Calculated properties

When an Y interstitial in Al2Y in Fd-3m, No. 227 is calculated with DFT (r2SCAN) (remark: not checked against measurements; its lowest form is Y on Al's site plus Al interstitial; a lower path may exist), the activation volume for migration is -7.2 Å^3, the Vineyard prefactor is 9.1 THz and the magnitude of the imaginary frequency at the saddle point is 2.0 THz.